Calculated properties

HSE06 predicts that Ba₂CaO₆Ta (C2/m, no. 12) has a calculated band gap of 0.25 eV. HSE06 gives Mo2SbO8 (C2/m) a calculated band gap of 0.70 eV. HSE06 gives MgCoSi2O6 (C2/c) a calculated band gap of 4.62 eV. GW (G₀W₀@r²SCAN) predicts that GePtS (Pca2₁, no. 29) has a calculated band gap of 1.29 eV. HSE06 gives Cl₉CrCu₂K₃ (P3̄m1, no. 164) a calculated band gap of 0.40 eV. HSE06 predicts that Mo₄O₁₁ (Cc, no. 9) has a calculated band gap of 0.46 eV. GW (G₀W₀@r²SCAN) predicts that MgN₂Ti (R3̄m, no. 166) has a calculated band gap of 1.20 eV. G₀W₀@r²SCAN, plus r²SCAN's shift by spin-orbit coupling gives Ba₂Cu₃NaS₅ (C2/m, no. 12) (geometry: r2SCAN) a calculated band gap of 2.02 eV. GW (G₀W₀@r²SCAN) gives IrMnSiTi (F4̄3m, no. 216) a calculated band gap of 0.70 eV. G₀W₀@HSE06 predicts that seligmannite (AsCuPbS₃) (geometry: r2SCAN) has a calculated band gap of 1.98 eV. In experiments on it, the band gap is 1.33 eV (295 K). GW (G₀W₀@r²SCAN) predicts that BiCuS₂ (Pnma, no. 62) has a calculated band gap of 1.18 eV. When it is measured, the band gap is 1.65 eV (approximate value). G₀W₀@HSE06 predicts that Na2Ti3O7 (P21/m) (on the r2SCAN structure) has a calculated band gap of 5.58 eV. Measurements on it find an optical gap of 3.7 eV (pristine, undoped, UV-vis diffuse reflectance). HSE06 gives Ag₂Cl₈IrSr (P2/m, no. 10) a calculated band gap of 0.29 eV. G₀W₀@r²SCAN gives BaV₂O₆·H₂O (P2₁2₁2₁, no. 19) (geometry: r2SCAN) a calculated band gap of 5.38 eV. HSE06 gives MoNiAsO (Pmmn) a calculated band gap of 0.00 eV. HSE06 predicts that F₃₁Sr₇Y₆ (R3, no. 146) has a calculated band gap of 1.68 eV.